Computed values

## La₄O₄S₃ (space group Amm2, No. 38), (100) surface
r2SCAN meta-GGA results
γ_surf: 0.84 J/m²

## CuVF6 (space group P-1), (010) surface
r2SCAN meta-GGA results
γ_surf: 0.16 J/m²

## SrTi(AsO₄)₂ (space group C2/m, No. 12), (001) surface
r2SCAN meta-GGA results
γ_surf: 0.74 J/m²

## calcium lutetium oxide (CaLu₂O₄) (space group Pnma, No. 62), (001) surface
r2SCAN meta-GGA results
γ_surf: 1.09 J/m²

## intermetallic SrNiIn₄ (space group Cmcm, No. 63), (010) surface, no spin
DFT (PBEsol) results
γ_surf: 0.84 J/m²

## cubic indium digermanate, (331) surface
r2SCAN meta-GGA results
remark: may be polar
γ_surf: 1.52 J/m²

## tungsten nitride (W₅N₆) (space group P6₃/mcm, No. 193), (112̄1) surface
r2SCAN meta-GGA results
γ_surf: 2.23 J/m²

## GeAs₄O₁₂ (space group Pbcn, No. 60), (110) surface
r2SCAN meta-GGA results
γ_surf: 0.46 J/m²

## ordered CuTe₀.₂₅S₀.₇₅ (space group Pmn2₁, No. 31), (100) surface
r2SCAN meta-GGA results
γ_surf: 0.43 J/m²

## γ-trimeric sulfur trioxide, (100) surface
r²SCAN+rVV10 results
γ_surf: 0.10 J/m²

## barium gold zinc germanide (BaAuZn₂Ge) (space group I4mm, No. 107), (103) surface
r2SCAN meta-GGA results
γ_surf: 0.69 J/m²

## mercury cadmium sulfide (Hg₂CdS₃) (space group Cc, No. 9), (010) surface
r2SCAN meta-GGA results
remark: perhaps lowered by a distortion
γ_surf: 0.33 J/m²

## lutetium hafnate (Lu₂Hf₂O₇) (space group C2/m, No. 12), (111) surface
r2SCAN meta-GGA results
γ_surf: 1.11 J/m²

## naldrettite (Pd₂Sb), (131) surface
r2SCAN meta-GGA results
γ_surf: 0.92 J/m²

## magnesium molybdenum oxide (MgMo₂O₄) (space group Fd3̄m, No. 227), (211) surface
r²SCAN+U results
remark: may be polar
γ_surf: 1.79 J/m²

## HoSc4Mg5 (space group P4/mmm), (105) surface
r2SCAN meta-GGA results
γ_surf: 1.03 J/m²

## LaTiSbO6 (space group P312), (2-1-12) surface
r2SCAN meta-GGA results
γ_surf: 1.03 J/m²

## hafnium zirconium oxide (HfZrO) (space group Pmn2₁, No. 31), (001) surface
r2SCAN meta-GGA results
γ_surf: 1.91 J/m²

## lithium monophosphide (LiP) (space group P2₁/c, No. 14), (101̄) surface
r2SCAN meta-GGA results
γ_surf: 0.41 J/m²

## ordered Mg₀.₇₅Hg₀.₂₅S (space group P4̄3m, No. 215), (331) surface
r2SCAN meta-GGA results
remark: may be polar
γ_surf: 0.71 J/m²

## iron cobalt silicide (Fe₆CoSi) (space group P4/mmm, No. 123), (001) surface
r2SCAN meta-GGA results
γ_surf: 2.26 J/m²

## holmium ruthenium silicide (HoRuSi₂) (space group P2₁/m, No. 11), (100) surface
r2SCAN meta-GGA results
γ_surf: 1.54 J/m²

## intermetallic CaAg₂Al₃ (space group P6/mmm, No. 191), (202̄1) surface
r2SCAN meta-GGA results
γ_surf: 1.09 J/m²

## niobium beryllium carbide (Nb₃BeC) (space group Cmcm, No. 63), (011) surface
r2SCAN meta-GGA results
γ_surf: 2.73 J/m²